Calculated properties

* ScZn3AlO6 (space group R3m), at 4.5 GPa: r2SCAN volume 11 Å³ per atom
* ordered Ga₀.₇₅In₀.₂₅As (space group P3m1): MACE-MPA-0 (machine-learned potential) volume 25 Å³ per atom
* Mo₃Pt₂ (space group P6₃/mmc): vdW-DF-C09 (remark: doubtful: it includes the strain energy of another functional's geometry) energy of formation 0.6 eV per atom
* CuPt₁₂Ti₃ (space group P4/mmm): HSE06 energy of formation -0.8 eV per atom
* Al₃NiPt (space group P3m1): r2SCAN energy of formation -0.9 eV per atom
* Fe3IrN (space group Pm-3m): r²SCAN-L net moment 1.6 μB per atom
* ordered In₀.₇₅Ga₀.₂₅Se₀.₇₅S₀.₂₅ (space group R3m): rev-vdW-DF2 volume 28 Å³ per atom
* S₂Si (space group I4/mcm): HSE06+D3(BJ) calculated smallest direct gap 3.853 eV, median energy of the optical transitions 8.448 eV
* ordered NbMoSe₀.₅Te₃.₅ (space group P3m1): HSE06 (remark: doubtful: it includes the strain energy of another functional's geometry) energy of formation -0.5 eV per atom
* CoMoPt₂ (space group P4/mmm): EAM (force field) shear modulus (Hill average) 62.89 GPa, Young's modulus (Hill average) 172.8 GPa, elastic constant C11 259.4 GPa, elastic constant C12 205.2 GPa, elastic constant C13 206.8 GPa, elastic constant C33 297.1 GPa
* CoSe (space group I4/m): HSE12 calculated band gap 0.0 eV
* Hf₃Se₈V (space group R-3m): rev-vdW-DF2 density 6.923 g/cm³, mean distance to the nearest neighbour 2.603 Å, lattice constant a 7.300 Å, lattice constant c 18.99 Å, mean distance from the Se site to its 3 nearest neighbours 2.635 Å
* Br₃F₃K₂S (space group Fmm2): HSE06 energy of formation -1.5 eV per atom
* LiNaS₂Zn (space group P3m1): r²SCAN+D3(BJ) (remark: doubtful: it includes the strain energy of another functional's geometry) energy of formation -1.3 eV per atom
* At₂Zn (space group I-42d): PET-MAD-S 1.6 (machine-learned potential) (remark: doubtful: it relaxed to a cell whose proportions differ from the given one's by over 8%; without LO-TO splitting) top optical phonon 164 cm⁻¹
* GaHfMn (space group I4mm): r2SCAN volume 15 Å³ per atom
* C₄H₇BrINTe₂ (space group Cc), +1% [001] uniaxial strain: PBEsol mean electron mass 1.96 electron masses
* ordered SrInAs₀.₂₅P₀.₇₅ (space group Pm): PET-OMAD-S (machine-learned potential) energy of formation -0.8 eV per atom
* Cs2MgSi (space group Cmcm): MACE-MPA-0 (machine-learned potential) lowest optical phonon at the zone centre (negative if imaginary) 35.10 cm⁻¹
* Co₂FePt₅ (space group Amm2): PBEsol density of states within about 0.4 eV of the Fermi level 1.083 states/eV per atom, spin polarisation near the Fermi level -42.90 %, largest spin moment on one atom 3.090 μB, energy relative to the Cmmm order -12.89 meV/atom
* AgZn₅ (space group F-43m): r2SCAN density 8.151 g/cm³, mean distance to the nearest neighbour 2.646 Å, lattice constant a 7.076 Å, shortest distance from Ag to another atom 2.934 Å
* CoTaTi (space group Fmmm): EAM (force field) volume 16 Å³ per atom
* Hf2NbTe6 (space group C2/m): rVV10 density of states within about 0.2 eV of the Fermi level 0.542 states/eV per atom, shear modulus (Hill average) 14.08 GPa, Young's modulus (Hill average) 36.42 GPa, Poisson's ratio (Hill average) 0.293
* AuCaHg₃ (space group I4mm): PET-OMat-S (machine-learned potential) shear modulus (Hill average) 9.75 GPa, Young's modulus (Hill average) 27.05 GPa, elastic constant C11 45.45 GPa, elastic constant C12 37.59 GPa, elastic constant C13 33.53 GPa, elastic constant C33 62.32 GPa